Computed values

- orthorhombic Al₂Ti (space group Pmmn), (010) surface, d_slab = 5.6 Å: DFT-PBEsol work function φ 4.03 eV
- hexagonal In₃RuY₂ (space group P6₃/mmc), (101̄0) surface, d_slab = 15.0 Å: r2SCAN+SOC density of states within about 0.2 eV of the Fermi energy 0.641 states/eV per atom
- NiAuIn2 (space group P-3m1), (11-20) surface, 4.2 Å film: DFT-r2SCAN work function φ 4.27 eV
- kagome KSb₅V₃, arsenic replacing antimony (As_{Sb}) (3-fold site), substituted fraction x = 1/15: r2SCAN+SOC density of states within about 0.4 eV of the Fermi energy 0.559 states/eV per atom
- LiTl2TiCl6 (space group R-3), neutral Tl vacancy, 40-atom cell, from the pure elements: MS-B86bl (remark: doubtful: it includes the strain energy of another functional's geometry) formation enthalpy -0.22 eV
- NbSe2I2 (space group C2/m), sheet, 1 layer: HSE12 theoretical band gap 2.32 eV
- monoclinic Cl₄Mn (space group P2/c), neutral chlorine self-interstitial (Clᵢ), Cl-rich case, periodic cell with 30 atoms: r2SCAN+rVV10 formation enthalpy 0.61 eV
- Heusler AlCu₂Ti, niobium replacing copper (NbCu), substituted fraction x = 1/16: r2SCAN+D3(BJ) density of states within about 0.4 eV of the Fermi energy 0.442 states/eV per atom
- orthorhombic GaLa₂Ni₂ (space group Cmmm), (100) surface, d_slab = 7.9 Å: rMS-RPBEl density of states within about 0.2 eV of the Fermi energy 0.755 states/eV per atom
- hexagonal Al₅Co₂ (space group P6₃/mmc), rhenium replacing cobalt (ReCo) (12-fold site), substituted fraction x = 1/8: DFT (LDA) density of states within about 0.4 eV of the Fermi energy 0.387 states/eV per atom
- monoclinic CuLa₄O₇ (space group C2/m): DFT-r2SCAN cell parameter a 13.36 Å, b 4.052 Å, c 9.205 Å, lattice angle β of the conventional cell 133.0 deg
- Nb2CoAl3 (space group P63/mmc), (10-10) surface, 8.9 Å film: DFT-PBEsol work function φ 4.02 eV
- cubic Ir₇Nb (space group Fm3̄m), neutral missing niobium atom (VNb), Nb-rich case, periodic cell with 32 atoms: PET-OMAD-S (machine-learned potential) formation enthalpy 2.85 eV
- Fe3In (space group P63/mmc), (10-10) surface, 9.3 Å film: DFT-PBEsol total magnetic moment per atom 1.69 μB/atom
- Ti5VIr6 (space group Immm), (001) surface, 12.1 Å film: DFT-PBEsol total magnetic moment per atom 0.06 μB/atom
- monoclinic Al₆PtRh₅ (space group C2/m), lead replacing aluminum (PbAl) (next to 6 Al, 2 Pt and 6 Rh), substituted fraction x = 1/18: DFT-r2SCAN cell parameter a 4.141 Å, b 12.40 Å, c 6.428 Å, mean distance between the dopant and its 14 nearest neighbours 2.873 Å, ΔV/V (per-atom volumes) 2.462 %